a single Ag adatom at a close-packed step of Rh(100) | transition-state theory on RPBE with PBEsol's prefactor (remark: the same calculation in r2SCAN+rVV10 missed its lab check on barriers) | rate per path of hopping along the step's foot (25 °C) 3.3e+08 s⁻¹ | rate per path of hopping along the step's foot (100 °C) 2e+09 s⁻¹ | rate per path of hopping along the step's foot (250 °C) 1.6e+10 s⁻¹ | rate per path of hopping along the step's foot (400 °C) 5.1e+10 s⁻¹